Calculated properties

Task: estimate the DFT (r2SCAN) result for Na2AgPbF6 (R3).
Answer: CIELAB lightness L* 12, a* coordinate in CIELAB color space 5, CIE 1976 b* coordinate -20 and metric chroma C*<sub>ab</sub> 20

Q: What does DFT (r2SCAN) give for Ti2Pd3Cu (P4mm)?
A: The CIELAB lightness L* is 75, the a* coordinate in CIELAB color space is 1, the CIE 1976 b* coordinate is -2 and the metric chroma C*<sub>ab</sub> is 3.